Within DFT (r2SCAN), N4 Sr1 W1 Zn2 (I-42m, no. 121) is found to have a shear modulus of 48.2 GPa, a Young's modulus of 127 GPa, a Poisson ratio of 0.32, a density of 7.02 g/cm³, a hydrostatic bulk modulus of 104 GPa and a universal anisotropy index of 1.4.